## HCl-dosed β-Si3N4(0001) (5.3 nm⁻² HCl on 6.0 nm⁻² NH2 and 6.0 nm⁻² NH), one impact of a neutral 50 eV Ar atom, incidence along the normal, b = 1.22 Å to H at height 4.1 Å above the top and b = 0.33 Å to H at height 3.1 Å above the top, aimed 0.1 Å from the highest Si atom, slab at 0 K, depths referenced to the host's highest atom, positive below, negative above
r2SCAN molecular dynamics results
remark: the total energy wasn't well conserved; one trajectory, not a mean
slab kinetic energy at 24.3 fs: 17.74 eV
slab kinetic energy at 30.1 fs: 23.20 eV
slab kinetic energy at 63.2 fs: 19.82 eV
slab kinetic energy at 150.1 fs: 20.48 eV
slab kinetic energy at 273 fs: 14.31 eV
slab kinetic energy at 379.4 fs: 11.88 eV

## the aqueous oxidation of the Si-H bond of SiH2(OH)-H by HO2⁻, 3 further explicit waters, etchant at 1 mol/L, multistep oxidation
LC-ωPBE-D3(BJ)/SMD//B3LYP-D4 results
remark: this method missed its lab check; the change with temperature is unreliable
base-10 logarithm of the per-bond Eyring rate in s⁻¹ at 80 °C and an etchant concentration of 1 mol L⁻¹: 0.2

## the aqueous equilibrium [Ba(H2O)9]²⁺ + C2H4O7P2⁴⁻ ⇌ [Ba(C2H4O7P2)(H2O)4]²⁻ + 5 H2O, ligand, in any protonation state: 1-hydroxyethane-1,1-diphosphonate
r2SCAN-D4/SMD//B3LYP-D4 with 12 explicit outer waters results
remark: the same calculation in ωB97M-V/SMD missed its lab check; the method's mean absolute error on like measurements is 2.9 log units
base-10 logarithm of the binding constant K at 25 °C: 6.4

## formation of 2 NH2* from N2H4* on Ir(211) with acac preadsorbed at an areal density of 1.6 nm⁻², 1.82 nm² cell, acac: acetylacetonate
r2SCAN+rVV10//rev-vdW-DF2 results
remark: not checked against measurements; the layer rearranges into a higher form than its reference, and a lower one may exist; the layer has a lower arrangement that the search missed; the search may have missed a lower arrangement of the layer
energy of reaction with all species adsorbed separately: -2.29 eV

## gaseous Ta(NEt)Cl3, name: trichloro(ethylimido)tantalum
binary-encounter-Bethe (BEB) theory on G0W0 levels//ωB97X-D3(BJ) results
remark: not checked against measurements
⟨σ_ion v⟩ for Maxwellian electrons at kT_e = 2 eV: 4.3e-16 m³/s
⟨σ_ion v⟩ for Maxwellian electrons at kT_e = 3 eV: 4.1e-15 m³/s
⟨σ_ion v⟩ for Maxwellian electrons at kT_e = 5 eV: 2.9e-14 m³/s
⟨σ_ion v⟩ for Maxwellian electrons at kT_e = 10 eV: 1.6e-13 m³/s

## BSG dielectric containing four boron atoms per 15 silicon atoms (represented by Si30B8O72), reaction B-O + H2 → B-H + H-O of one molecule with one B-O bond, bond with min. E_TS among those tested
rev-vdW-DF2 on r2SCAN+rVV10 geometries results
remark: barely checked against measurements; the glass is a bond-switching model; probably about 0.2 eV too low, to judge by coupled cluster on molecules
activation energy E_a from the lowest-energy pre-reaction state at the bond: 1.80 eV

## non-crystalline Ga-Zn oxide of metal composition Ga:Zn = 2:1, O atom (bonded to 2 Ga and 1 Zn; to 2 Ga and 2 Zn without the defect; 2.68 Å from the defect) at an O vacancy holding one H (charge +1; as H on metal; the missing O was bonded to 2 Ga and 2 Zn; nearest metals Ga at 2.2 Å, Zn at 2.4 Å, Ga at 2.4 Å, Zn at 2.6 Å and Ga at 3.5 Å)
DFT-r2SCAN results
remark: such values missed their lab check; a learned potential made the glass
¹⁷O quadrupole coupling C_Q (eQV_zz/h): 5.14 MHz
quadrupolar asymmetry: 0.41

## P21/c HfO2 with 3.12% of the cations replaced by Ca and 6.25% by Ta, cell and ions relaxed to zero stress, single Hf29Ta2CaO64 SQS cell
r2SCAN+rVV10 results
density (ρ): 10.010 g/cm³
effective polar phonon frequency ω_eff: 342 1/cm

## TiB2 (P6/mmm), N migration by the interstitial mechanism, in the slowest direction, within the (001) plane
PBEsol + harmonic transition-state theory on rescaled r2SCAN geometries and vibrations results
remark: not checked against measurements; one hop wasn't confirmed by a DFT saddle, so a barrier may be higher; most of the impurity would be trapped at vacancies, so a measured diffusivity would be lower; reaching this path from the most stable site may cost more
log₁₀[D(100 °C)/(m² s⁻¹)]: -14.1
log₁₀[D(400 °C)/(m² s⁻¹)]: -10.8
log₁₀[D(800 °C)/(m² s⁻¹)]: -9.6
diffusion activation energy Q (from the slope of the Arrhenius plot at 400 °C): 0.43 eV
common logarithm of the diffusion frequency factor D₀ in m²/s at 400 °C: -7.5

## addition reaction OsO4 + H2S → OsO3(OH)(SH) in the gas phase
PBE0-D3(BJ)//ωB97X-D3(BJ) results
remark: not checked against measurements
enthalpic barrier at 298 K from infinitely separated reactants along the singlet reaction path: 99.7 kJ/mol

## H-terminated GaN(0001) apart from the reaction site, reaction H2O(g) + CH3* → OH* + CH4(g) (exchange with a surface group; the molecule's H atom bonds to the surface group's C atom, and the rest of the molecule stays on the surface) at a surface Ga atom, θ_H = 0.75 ML, neighbouring Ga site occupied by H, cell area 1.05 nm²
HSE06-D3(BJ)//r2SCAN+rVV10 results
remark: not checked against measurements
activation barrier relative to the adsorbed state: 0.91 eV
energy of the transition state above the separated reactants: -0.42 eV
E_a,rev (from adsorbed products): 0.46 eV

## single Au atom adsorbed on Al(110)
transition-state theory on PBEsol with r2SCAN+rVV10's prefactor results
remark: the same calculation in r2SCAN+rVV10 missed its lab check on barriers
per-path rate constant for hopping in the lowest-barrier direction at 25 °C: 65 s⁻¹
per-path rate constant for hopping in the lowest-barrier direction at 100 °C: 8500 s⁻¹
per-path rate constant for hopping in the lowest-barrier direction at 250 °C: 2.2e+06 s⁻¹
per-path rate constant for hopping in the lowest-barrier direction at 400 °C: 4.8e+07 s⁻¹